Simulation summary

## CdI2-type CoBr<sub>2</sub>, spin polarisation off
LDA results
energy relative to the ferromagnetically initialized state: -23.35 meV per Co atom

## CoZn<sub>2</sub>O<sub>3</sub> (Cmc2<sub>1</sub>), spin polarisation off
revTPSS results
remark: doubtful: it includes the strain energy of another functional's geometry
energy relative to the ferromagnetically initialized state: 942.5 meV per Co atom

## CsCoCl3 (P63/mmc), no spin
AM05 results
remark: doubtful: it includes the strain energy of another functional's geometry
energy relative to the ferromagnetically initialized state: 519.5 meV per Co atom

## Co2Si (Fm-3m), no spin
LDA results
remark: doubtful: it includes the strain energy of another functional's geometry
energy relative to the ferromagnetically initialized state: 0.81 meV per Co atom

## CoAgAl<sub>2</sub> (P4/mmm), spin polarisation off
WC results
remark: doubtful: it includes the strain energy of another functional's geometry
energy relative to the ferromagnetically initialized state: 23.35 meV per Co atom

## CoAuAg2 (Pmm2), no spin
GGA-PBEsol results
energy relative to the ferromagnetically initialized state: 268.7 meV per Co atom

## ordered Ta<sub>0.75</sub>Nb<sub>0.25</sub>Co<sub>2</sub> (R3m), spin polarisation off
LAK results
remark: doubtful: it includes the strain energy of another functional's geometry
energy relative to the ferromagnetically initialized state: 275.5 meV per Co atom